Computed values

Calculations on Ca3PClIBr (space group Pmmm) with DFT (PBEsol) (remark: doubtful: the cell and its end members may not have kept one structure) yield a Ca₃PClBr₂–Ca₃PClI₂ mixing energy (P4/mmm endmembers as reference) of 4.178 meV per atom.